Calculated properties

Q: What does N12 give for As substituting for Pd in PdSe2 (Pa-3) (1 in 8)?
A: The substitution energy is 1.15 eV.

Q: What does hybrid DFT (HSE06) give for Al substituting for vanadium (Al_V) in palmierite-type strontium orthovanadate (with 25% aluminum)?
A: The net spin moment of the cell is 2 μB.